Simulation summary

Q: What does PET-OMAD-S (machine-learned potential) give for tetragonal Ca₅PdCu₄ (P4/mmm)?
A: The stiffness matrix element C44 is 24.77 GPa, the ν_H is 0.296, the longitudinal acoustic velocity (polycrystalline average) is 4.098 km/s, the transverse elastic wave velocity in the polycrystal is 2.207 km/s and the Debye temperature (elastic) is 264.7 K.